Formula  Space group  System  Functional  Remark  Result
tetragonal Au3AgIn3Sb2  No. 119  -2% biaxial strain in the (110) plane  DFT-r2SCAN  -  N(E) within ~0.2 eV of EF 0.269 states/eV per atom; average in-plane stress (tensile positive) -1.326 GPa
orthorhombic H3GaNF3  No. 39  +0.75% biaxial strain in the (010) plane  DFT-PBEsol  doubtful  harmonic mean of the directional hole effective masses 4.357 m_e
Ta2CoPt2CuAl2  P-4m2  -  DFT-PBEsol  -  V/N 14.6 Å³ per atom
LaNiO6I  P312  -  DFT-HSE06  -  elastic stiffness constant C44 61.25 GPa; largest on-site spin moment 1.742 μ_B; νH 0.319; longitudinal acoustic velocity (polycrystalline average) 6.008 km s⁻¹; transverse elastic wave velocity in the polycrystal 3.100 km s⁻¹; Debye temperature ΘD from the average sound velocity 435.0 K
cubic YMgAl4  No. 216  -  DFT-HSE06  -  V/N 19.5 Å³ per atom
ZrSn2S6  P-31m  P-31m order with 33% unlike pairs  r²SCAN+D3(BJ)  -  electron effective mass m* 0.49 m_e
tetragonal Ag4Cu3Al  No. 139  on the lattice of Pt4Cu3Al  PET-OMAD-S (machine-learned potential)  -  Hill shear modulus 40.03 GPa; Hill Young's modulus EH 112.0 GPa; elastic stiffness constant C11 238.2 GPa; elastic stiffness constant C12 134.4 GPa; elastic stiffness constant C13 179.6 GPa; elastic stiffness constant C33 188.7 GPa
rhombohedral RuCo2Ni2Si10  No. 160  -2.4% biaxial strain in the (0001) plane  HISS  -  N(E) within ~0.4 eV of EF 0.183 states/eV per atom